Calculated properties

Q: What does transition-state theory on optB88-vdW//r²SCAN+rVV10 (no better than guessing on published processes) give for the initial uptake of MoCl5 after the inhibitor butanethiol (100 Pa; a layer with a one-molecule gap in each cell wherever it stays) on (100) face of Cu<sub>2</sub>O with 5.6 bridging OH groups per square nanometer, as a model of natively oxidized copper, against amorphous SiO<sub>2</sub> with 4.1 OH groups per square nanometer (precursor at 10 Pa) (remark: r2SCAN+rVV10 missed its lab check on sticking probabilities; first steps on ideal surfaces, not a film's selectivity; one patch of a glass that a learned potential made; the slab has a lower form; this approach missed its lab check on selectivity; uptake on SiO2 may be too low; uptake on oxidised Cu may be too low)?
A: The lg of the uptake rate on surface-oxidised Cu relative to that on SiO<sub>2</sub>, at 250 °C is -3.9, the lg of the uptake rate on surface-oxidised Cu relative to that on SiO<sub>2</sub>, at 400 °C is -3.8 and the lg of the uptake rate on surface-oxidised Cu relative to that on SiO<sub>2</sub>, at 550 °C is -3.3.